Calculated properties

Task: estimate the HISS result for Ag5Cu6Al (space group Cm) (remark: doubtful).
Answer: mean density of states in a window of roughly ±0.4 eV centred on E_F 0.199 states/eV per atom

Task: estimate the GGA-PBEsol result for a Si-for-O substitution in wurtzite BeO (1 out of 24).
Answer: total spin moment m_s of the cell 1.999 Bohr magnetons and largest atomic spin magnetic moment 0.512 Bohr magnetons

Q: What does HSE give for a (100) slab of Be2SnSiP4 (space group I-4) (10.5 Å thick film)?
A: The theoretical band-gap energy is 0.25 eV.

Task: estimate the r2SCAN+D3(BJ) result for a neutral vacant Se site in NbSiSe (space group P4/nmm) (48 atoms per supercell, pure elements as reference).
Answer: defect formation enthalpy ΔH_f 3.19 eV